Task: estimate the HSE06 result for B₃Ba₄N₆Na (space group Im3̄m).
Answer: calculated smallest valence-to-conduction band separation at the same k-point 3.73 eV and calculated Eg (with SOC) 3.14 eV

Task: estimate the HSE06 result for Li₃NaO₁₂V₄ (space group C2).
Answer: calculated smallest valence-to-conduction band separation at the same k-point 4.73 eV and calculated Eg (with SOC) 4.65 eV